crystal & symmetry & system & theory & minimum direct G0W0 band gap (HSE06 starting point) [eV] & minimum direct gap minus fundamental gap (G0W0 on HSE06) [eV] & experiment \\
\hline
CdF$_{3}$Na$_{3}$O & #123 & - & G0W0@HSE06 & 5.41 & 2.05 & - \\
Na$_{15}$Sn$_4$ReO$_{18}$F$_2$ & #2 & - & G0W0@HSE06 & 5.32 & 0.05 & - \\
Al$_{2}$S$_{3}$ & #122 & start: HSE06 & G0W0@HSE06 & 6.76 & 0.00 & Al2S3 (α, P61): band gap 4.1 eV (300 K) \\
KTlBiF6 & P31c & - & G0W0@HSE06 & 6.12 & 0.10 & - \\
PbCd3O2(OH)4F2 & P2/m & - & G0W0@HSE06 & 3.01 & 0.00 & - \\
CaLaMgO$_{6}$Ta & #7 & start: HSE06 & G0W0@HSE06 & 6.99 & 0.04 & - \\
Rb2Pt3TiI6Cl6 & P-1 & start: HSE06 & G0W0@HSE06 & 2.54 & 0.06 & - \\
Ba$_{2}$O$_{4}$Ti & #139 & - & G0W0@HSE06 & 4.15 & 0.18 & - \\
Cs$_{4}$S$_{5}$W & #4 & start: HSE06 & G0W0@HSE06 & 2.52 & 0.03 & - \\
F$_{4}$HgZn & #88 & - & G0W0@HSE06 & 6.11 & 0.30 & - \\
Cd$_{3}$Na$_{2}$S$_{6}$ & #115 & start: HSE06 & G0W0@HSE06 & 1.85 & 0.02 & - \\
Rb$_{3}$S$_{4}$V & #217 & - & G0W0@HSE06 & 3.46 & 0.00 & - \\